Computed values

| crystal | system | theory | remark | result |
|---|---|---|---|---|
| amorphous InGaZnO₄ (a-InGaZnO₄) | Zn atom (bonded to 5 O; 2.29 Å from the defect) at interstitial H (charge +1; as a hydroxyl; nearest metals Zn at 2.3 Å, Ga at 2.5 Å, Zn at 2.6 Å, Ga at 2.7 Å and Zn at 3.4 Å) | LAK on r2SCAN geometries | such values missed their lab check; a learned potential made the glass | ⁶⁷Zn quadrupolar coupling constant C_Q 14.3 MHz |
| model SiOCH: methylated a-SiO₂, 2.8 Si-CH₃ nm⁻², 1.4 OH nm⁻² | reaction OH* + FC6H4NH2 → C6H5FN* + H2O, 1.45 nm² supercell, gas pressure 10 Pa | transition-state theory on optB88-vdW//r2SCAN+rVV10 | r2SCAN+rVV10 missed its lab check on sticking probabilities; one patch of a glass that a learned potential made; the slab may have a lower form; with estimated vibrations | Arrhenius activation energy for reaction from the adsorbed state (250 °C) 1.77 eV; log10 k_fwd (k_fwd in s⁻¹, adsorbed reactant) at 250 °C -5.1; log10 of the reverse rate constant in s⁻¹ at 250 °C 2.4; log10 of the probability of reaction per gas-surface collision at 250 °C -12.9 |
| hydroxyl-covered m-HfO₂(-111) with terminal OH at 2.3/nm², bridging OH at 2.3/nm² and H₂O at 2.3/nm² | C atom (in C2H3O2; bonded to 2 O and C) of reacted acetic acid (split into C2H3O2 (on Hf) and H (on O)), adsorbed at an areal density of 0.76/nm² | r2SCAN ΔSCF on r2SCAN+rVV10 geometries | not checked against measurements; other products may be lower; less sure, as electrons probably drifted into a level that the hole pulls down | C 1s BE shift (reference: C attached to C and 2 O in AcOH vapor) -1.72 eV; final-state contribution to the C 1s core-level shift relative to C bonded to 2 O and C in gas-phase AcOH -1.79 eV |